Calculated properties

Within RPBE//rev-vdW-DF2, the reaction C2H6* → C2H5* + H* on Rh(100) (remark: the reactant is unbound in this method, so this means little) is found to have an activation energy (Ea) relative to the adsorbed reactant state of 0.69 eV.

Within r2SCAN+rVV10//rev-vdW-DF2, the decomposition of surface-bound MoOCl₃ to surface-bound MoCl₃ and O on Mo(110) with 10.7 coadsorbed Si atoms per nm² (slab cell with a surface area of 1.12 nm²) (remark: the same calculation in rev-vdW-DF2 missed its lab check on clean surfaces' barriers; the surface itself rearranges; only an estimate, as no saddle converged; the top lies below the separated reactants or products) is found to have an activation energy (Ea) relative to the adsorbed reactant state of -0.05 eV, an ETS relative to the gas-phase reactant of -2.85 eV and a TS energy shift, covered minus clean surface, gas-referenced of 2.34 eV.